- La2SeO5 (Aem2): HSE06+D3(BJ) mean atomic volume 16.1 Å³ per atom
- BiAs7O12 (P1): rev-vdW-DF2 mean atomic volume 15.1 Å³ per atom
- CuPtNiGa (P4/nmm): MACE-MPA-0 (machine-learned potential) mean atomic volume 13.1 Å³ per atom
- AlGa6As7 (R3m): DFT-r2SCAN mean atomic volume 22.8 Å³ per atom